Computed values

1. cubic gallium monophosphide (GaP) in F-43m, cubic, B_Ga at the (110) APB, after shear displacement parallel to the boundary plane, starting from the ideal structure, defect charge q = 0: r²SCAN (VASP) shortest B-P distance (on the site nearest the fault plane) 2.040 Å, displacement of B off its site (on the site nearest the fault plane) 0.10 Å, Bader charge of B (far from the fault) 0.5 e, shortest B-P distance (far from the fault) 2.058 Å, displacement of B off its site (far from the fault) 0.01 Å, relaxation volume (far from the fault) -20.7 Å³
2. 4H-carborundum, F<sub>C</sub>-P<sub>Si</sub> associate, minimum-energy configuration at every charge state: DD-r²SCAN (remark: not checked against measurements) relaxation volume (charge +2, Fermi level at the valence band top) 3.9 Å³, relaxation volume (charge +2, Fermi level at the conduction band bottom) 4.8 Å³, slope of the formation energy with tensile biaxial strain in the (001) plane (charge +2, Fermi level at the valence band top) -192 meV/%, slope of the formation energy with tensile strain under uniaxial stress along [100] (charge +2, Fermi level at the valence band top, minimum over orientations) -138 meV/%, slope of the formation energy with tensile strain under uniaxial stress along [100] (charge +2, Fermi level at the valence band top, maximum over orientations) -43 meV/%